Calculated properties

Calculations on Ga2AlP3 (space group P3m1) with DFT-LDA yield a computed maximum bandgap in the neighbourhood of the Fermi energy of 1.400 eV and a computed HOMO-LUMO gap of 1.400 eV.